Calculated properties

Formula	Space group	Functional	Result
orthorhombic PdMn2	#63	r2SCAN	density 8.11 g cm⁻³; formation energy with respect to competing phases 1 meV atom⁻¹; E_coh per atom 3.88 eV per atom; total density of states (TDOS) at E_F 0.51 per eV per atom
K2VMnH6	Fm-3m	r2SCAN	density 2.62 g cm⁻³; formation energy with respect to competing phases 42 meV atom⁻¹; E_coh per atom 2.59 eV per atom
monoclinic VCu3O3	#12	r²SCAN+U	density 6.25 g cm⁻³; formation energy with respect to competing phases 49 meV atom⁻¹; total density of states (TDOS) at E_F 0.14 per eV per atom
monoclinic Y3O4	#14	r²SCAN+rVV10	density 4.85 g cm⁻³; formation energy with respect to competing phases 51 meV atom⁻¹; E_coh per atom 7.17 eV per atom
monoclinic Cu3OCl2	#15	r²SCAN+U	density 4.89 g cm⁻³; total density of states (TDOS) at E_F 0.077 per eV per atom
cubic cobalt rhodium oxide (CoRh2O4)	#227	r²SCAN+U	density 7.04 g cm⁻³; formation energy with respect to competing phases -44 meV atom⁻¹
tetragonal ZrZn2S4	#91	r²SCAN+rVV10	density 4.16 g cm⁻³; formation energy with respect to competing phases 119 meV atom⁻¹; E_coh per atom 4.30 eV per atom
tetragonal Mn2CrSr2P2O2	#139	r2SCAN	density 4.76 g cm⁻³; formation energy with respect to competing phases -43 meV atom⁻¹; E_coh per atom 4.61 eV per atom
monoclinic Pt3NiCoMo2	#11	r2SCAN	density 15.05 g cm⁻³; formation energy with respect to competing phases 84 meV atom⁻¹; E_coh per atom 5.57 eV per atom; total density of states (TDOS) at E_F 0.68 per eV per atom
orthorhombic AlMnSi2	#63	r2SCAN	density 4.50 g cm⁻³; formation energy with respect to competing phases 85 meV atom⁻¹; E_coh per atom 4.19 eV per atom; total density of states (TDOS) at E_F 0.03 per eV per atom
BaCo2O3	Cmc21	r²SCAN+U	density 5.60 g cm⁻³; formation energy with respect to competing phases 12 meV atom⁻¹
monoclinic MnFeO3H	#11	r²SCAN+U+rVV10	density 4.47 g cm⁻³; formation energy with respect to competing phases 61 meV atom⁻¹